DFT results

Formula & Symmetry & Method & Result \\
\hline
Ba2Mn2Ni2Sb3As & C2, monoclinic & PBEsol & avg. distance from As to its 4 NNs 2.369 angstrom; avg. distance from Sb to its 4 NNs 2.581 angstrom \\
Hg3In3As2PSe3 & Cm, monoclinic & r²SCAN & avg. distance from As to its 4 NNs 2.621 angstrom; avg. distance from P to its 4 NNs 2.542 angstrom \\
InAl3AsPSb2 & Cm & HSE06 & avg. distance from As to its 4 NNs 2.549 angstrom; avg. distance from P to its 4 NNs 2.474 angstrom \\
AlB3Sb2As2 & Cm & r²SCAN & avg. distance from As to its 4 NNs 2.190 angstrom; avg. distance from Sb to its 4 NNs 2.392 angstrom \\
Au2AsPSe8 & P1, triclinic & r2SCAN+D3(BJ) & avg. distance from As to its 4 NNs 2.335 angstrom \\
InGa2AlSb2As2 & Amm2 & r²SCAN & avg. distance from As to its 4 NNs 2.550 angstrom \\
Zn3Al3SbAs2Se3 & Cm, monoclinic & HSE06 & avg. distance from As to its 4 NNs 2.448 angstrom; avg. distance from Sb to its 4 NNs 2.609 angstrom \\
In3AlAs2P2 & Pmm2, orthorhombic & HSE06 & avg. distance from As to its 4 NNs 2.583 angstrom \\